First-principles data

At the HISS level, a regular As–As bond with an extra H near the interface of As-terminated In₀.₅Ga₀.₅As(001) capped by Al₂O₃ (1.2 Å into In₀.₅Ga₀.₅As from its As-terminated (001) underside, which forms interface 2 with Al₂O₃) (remark: one site in one model; one charge is only metastable; the passivant doesn't stay bonded at the defect; includes a wider rearrangement of the stack; the same calculation in HSE06 missed its lab check) shows an Et − Ev (+2/+1), In₀.₅Ga₀.₅As of -1.47 eV and an Et − Ev (+1/0), In₀.₅Ga₀.₅As of 1.04 eV.
At the r2SCAN level, V_Ga near the interface of pseudomorphic In₀.₅Ga₀.₅As on InP(001) (depth 8.1 Å in In₀.₅Ga₀.₅As from interface 1, 4 As nearest neighbours) (remark: one site in one model; one charge is only metastable; the same calculation in HSE06 missed its lab check) shows an Et − Ev (-2/-3), In₀.₅Ga₀.₅As of 0.38 eV.